Calculated properties

W4Se5Te3 in P3m1, +1% biaxial strain in the (0001) plane
functional: r²SCAN+D3(BJ)
strain normal to the (0001) plane: -0.500 %

Ti4IrNi3 in R-3m, +0.8% biaxial strain in the (0001) plane
functional: r2SCAN
strain normal to the (0001) plane: -0.923 %

In5GaAlP7 in R3m, +1.2% biaxial strain in the (0001) plane
functional: r2SCAN
strain normal to the (0001) plane: -0.658 %

W2Mo2SSe7 in P3m1, +1% biaxial strain in the (0001) plane
functional: r²SCAN+rVV10
strain normal to the (0001) plane: -0.452 %

Cu2HfP2 in P-3m1, -0.5% biaxial strain in the (0001) plane
functional: r2SCAN
strain normal to the (0001) plane: 0.355 %

PbHg3SSe3 in P3m1, -1.5% biaxial strain in the (0001) plane
functional: HSE06
strain normal to the (0001) plane: 1.319 %

Cd2Hg4S3Se3 in P3m1, +2.4% biaxial strain in the (0001) plane
functional: r2SCAN
strain normal to the (0001) plane: -2.138 %

Cu2GaAlO4 in P-3m1, -0.8% biaxial strain in the (0001) plane
functional: r2SCAN
strain normal to the (0001) plane: 0.291 %

Hg3Zn4Te7 in R3m, -3% biaxial strain in the (0001) plane
functional: r2SCAN
strain normal to the (0001) plane: 2.092 %

SrB2PbO6 in R-3, +1.5% biaxial strain in the (0001) plane
functional: HSE06
strain normal to the (0001) plane: -1.840 %

Bi2Te3 in P-3m1, +1% biaxial strain in the (0001) plane
functional: HSE06+D3
strain normal to the (0001) plane: -0.906 %

Co2AlSi2 in P-3m1, -3% biaxial strain in the (0001) plane
functional: r2SCAN
strain normal to the (0001) plane: 1.832 %

hexagonal Mn5Ge3, -1.2% biaxial strain in the (0001) plane
functional: PBEsol
strain normal to the (0001) plane: 0.435 %

NbW3S3Se5 in P3m1, +2% biaxial strain in the (0001) plane
functional: r²SCAN+D3(BJ)
strain normal to the (0001) plane: -0.697 %

VPt4Si5 in P3m1, +1.6% biaxial strain in the (0001) plane
functional: r2SCAN
strain normal to the (0001) plane: -0.983 %

BaNiCu2 in R3m, -2% biaxial strain in the (0001) plane
functional: r2SCAN
strain normal to the (0001) plane: 0.981 %

Be3Zn3S4Te2 in P3m1, -0.75% biaxial strain in the (0001) plane
functional: HSE06
strain normal to the (0001) plane: 0.355 %

HfTi4S10 in P-3m1, -3% biaxial strain in the (0001) plane
functional: r²SCAN+D3(BJ)
strain normal to the (0001) plane: 1.262 %

HgZn3S4 in P3m1, +2% biaxial strain in the (0001) plane
functional: r2SCAN
strain normal to the (0001) plane: -1.328 %

La12PdAuIn4 in P-62m, -1.5% biaxial strain in the (0001) plane
functional: r2SCAN
strain normal to the (0001) plane: 2.187 %

Ti2Si5C7 in R3m, -2.25% biaxial strain in the (0001) plane
functional: r2SCAN
strain normal to the (0001) plane: 0.882 %

Pb4STe3 in R-3m, +3% biaxial strain in the (0001) plane
functional: r2SCAN
strain normal to the (0001) plane: -3.157 %

Ru, +0.8% biaxial strain in the (0001) plane
functional: r2SCAN
strain normal to the (0001) plane: -0.471 %

Lu2S3 in R-3m, +1% biaxial strain in the (0001) plane
functional: HSE06+D3
strain normal to the (0001) plane: -0.425 %

InGa7Se5S3 in P3m1, -1.5% biaxial strain in the (0001) plane
functional: HSE06+D3
strain normal to the (0001) plane: 0.437 %

Mg2MoInO6 in R3, +1% biaxial strain in the (0001) plane
functional: r2SCAN
strain normal to the (0001) plane: -0.803 %

In4Al2P5As in P3m1, +1.6% biaxial strain in the (0001) plane
functional: HSE06
strain normal to the (0001) plane: -0.847 %

Cu2Al5 in R-3m, +0.8% biaxial strain in the (0001) plane
functional: r2SCAN
strain normal to the (0001) plane: -0.462 %

Ti7Mo6 in R-3m, +0.75% biaxial strain in the (0001) plane
functional: r2SCAN
strain normal to the (0001) plane: -0.745 %

Ti6Al3C2N in P6_322, -1.5% biaxial strain in the (0001) plane
functional: r2SCAN
strain normal to the (0001) plane: 0.889 %

Sb3Ga3N5As in P3m1, +0.5% biaxial strain in the (0001) plane
functional: r²SCAN+D3(BJ)
strain normal to the (0001) plane: -0.263 %

InGa7Te2Se6 in P3m1, +1.6% biaxial strain in the (0001) plane
functional: HSE06+D3
strain normal to the (0001) plane: -0.367 %